At the r²SCAN level, the Nb-Ni-Pt compound NbNiPt5 in P4/mmm shows an EFG tensor eigenvalue Vzz for Nb of -2.61 ×10²¹ V/m², a niobium electric field gradient (EFG) asymmetry parameter of 0.00, an abs(CQ) for Nb of 20.2 MHz, a highest ν_NQR(Nb) of 3.37 MHz, an EFG tensor eigenvalue Vzz for Ni of 3.39 ×10²¹ V/m² and a nickel electric field gradient (EFG) asymmetry parameter of 0.00. At the r2SCAN+rVV10 level, Rb2CuCrS4 in Fddd shows an EFG tensor eigenvalue Vzz for S of -5.03 ×10²¹ V/m², a sulfur electric field gradient (EFG) asymmetry parameter of 0.18, an abs(CQ) for S of 8.43 MHz and a highest ν_NQR(S) of 4.24 MHz. According to r²SCAN, the La-Ni-Cu compound LaNi3Cu2 in P6/mmm has an EFG tensor eigenvalue Vzz for La of 8.49 ×10²¹ V/m², a lanthanum electric field gradient (EFG) asymmetry parameter of 0.00, an abs(CQ) for La of 42.3 MHz, a highest ν_NQR(La) of 9.06 MHz, an EFG tensor eigenvalue Vzz for Ni of -3.59 ×10²¹ V/m² and a nickel electric field gradient (EFG) asymmetry parameter of 0.96. At the r²SCAN level, the Ir-Au-Zn compound IrAuZn2 in I4/mmm shows an EFG tensor eigenvalue Vzz for Zn of -1.99 ×10²¹ V/m², a zinc electric field gradient (EFG) asymmetry parameter of 0.00, an abs(CQ) for Zn of 5.88 MHz and a highest ν_NQR(Zn) of 1.76 MHz.